{"formula": "MgAgSn", "sg": "F-43m", "xc": "r2SCAN", "DOS at EF with SOC [per eV per atom]": 0.34}
{"formula": "SrCaAu2Ge2", "sg": "P-3m1", "xc": "r2SCAN", "DOS at EF with SOC [per eV per atom]": 0.37}
{"formula": "Sc6Sn2CN", "sg": "P4/mmm", "xc": "r2SCAN", "DOS at EF with SOC [per eV per atom]": 0.54}
{"formula": "HfTiPdCu", "sg": "P4mm", "xc": "r2SCAN", "DOS at EF with SOC [per eV per atom]": 0.53}
{"formula": "La6RhAu2C", "sg": "P21/c", "xc": "r2SCAN", "DOS at EF with SOC [per eV per atom]": 0.90}
{"formula": "HfNbGa6", "sg": "P4/mmm", "xc": "r2SCAN", "DOS at EF with SOC [per eV per atom]": 0.16}
{"formula": "TmAgSn", "sg": "P-62m", "xc": "r2SCAN", "DOS at EF with SOC [per eV per atom]": 0.13}
{"formula": "Ba2PtSi3", "sg": "Fmmm", "xc": "r2SCAN", "DOS at EF with SOC [per eV per atom]": 0.53}
{"formula": "Hf4SiAs", "sg": "P4/mcc", "xc": "r2SCAN", "DOS at EF with SOC [per eV per atom]": 0.34}
{"formula": "CaLa3Ir", "sg": "P-1", "xc": "r2SCAN", "DOS at EF with SOC [per eV per atom]": 0.98, "cohesion energy calculated with SO coupling [eV per atom]": 4.39}
{"formula": "Zr2RuPt3Si4", "sg": "P-4m2", "xc": "r2SCAN", "DOS at EF with SOC [per eV per atom]": 0.31, "cohesion energy calculated with SO coupling [eV per atom]": 6.11}
{"formula": "ScIrPdGa", "sg": "I-4m2", "xc": "r2SCAN", "DOS at EF with SOC [per eV per atom]": 0.26}
{"formula": "ZnNb6Te8", "sg": "P-3", "xc": "r2SCAN", "DOS at EF with SOC [per eV per atom]": 0.45}
{"formula": "NpIr2Si2", "sg": "P4/nmm", "xc": "r2SCAN", "DOS at EF with SOC [per eV per atom]": 0.50}
{"formula": "Ir2Ga13", "sg": "P-1", "xc": "r2SCAN", "DOS at EF with SOC [per eV per atom]": 0.22}
{"formula": "La3Ir2Al4", "sg": "C2/m", "xc": "r2SCAN", "DOS at EF with SOC [per eV per atom]": 0.63, "cohesion energy calculated with SO coupling [eV per atom]": 5.00}
{"formula": "TaNbNi", "sg": "Fddd", "xc": "r2SCAN", "DOS at EF with SOC [per eV per atom]": 1.08, "cohesion energy calculated with SO coupling [eV per atom]": 6.34}
{"formula": "Ba2MgAu3Sn4", "sg": "P-4m2", "xc": "r2SCAN", "DOS at EF with SOC [per eV per atom]": 0.36}
{"formula": "Ce2Y2CI5", "sg": "C2/m", "xc": "r2SCAN+rVV10", "DOS at EF with SOC [per eV per atom]": 0.40}
{"formula": "BaCa2Au4", "sg": "Immm", "xc": "r2SCAN", "DOS at EF with SOC [per eV per atom]": 0.39}
{"formula": "CaAc2TlN", "sg": "P4/mmm", "xc": "r2SCAN+rVV10", "DOS at EF with SOC [per eV per atom]": 0.23}
{"formula": "Rh6IrAl", "sg": "P4/mmm", "xc": "r2SCAN", "DOS at EF with SOC [per eV per atom]": 0.80, "cohesion energy calculated with SO coupling [eV per atom]": 5.47}
{"formula": "Cu3Au7Al2", "sg": "P-1", "xc": "r2SCAN", "DOS at EF with SOC [per eV per atom]": 0.26}
{"formula": "LaYPtAg", "sg": "F-43m", "xc": "r2SCAN", "DOS at EF with SOC [per eV per atom]": 0.67}
{"formula": "Hf3Ni4P4", "sg": "Immm", "xc": "r2SCAN", "DOS at EF with SOC [per eV per atom]": 0.33, "cohesion energy calculated with SO coupling [eV per atom]": 5.54}
{"formula": "Pd2AuBi4", "sg": "R-3m", "xc": "r2SCAN+rVV10", "DOS at EF with SOC [per eV per atom]": 0.35}
{"formula": "Sr2Rh4AuSb3", "sg": "P-4m2", "xc": "r2SCAN", "DOS at EF with SOC [per eV per atom]": 0.67}
{"formula": "HfTiSbAs", "sg": "P63mc", "xc": "r2SCAN", "DOS at EF with SOC [per eV per atom]": 0.31}
{"formula": "Mn2Pd4Au3", "sg": "C2/m", "xc": "r2SCAN", "DOS at EF with SOC [per eV per atom]": 0.27}
{"formula": "CrAu3", "sg": "Pmmn", "xc": "r2SCAN", "DOS at EF with SOC [per eV per atom]": 0.29}
{"formula": "Pt8Al2Si", "sg": "C2/m", "xc": "r2SCAN", "DOS at EF with SOC [per eV per atom]": 0.37, "cohesion energy calculated with SO coupling [eV per atom]": 5.46}
{"formula": "LaPtCuIn5", "sg": "Imm2", "xc": "r2SCAN", "DOS at EF with SOC [per eV per atom]": 0.33}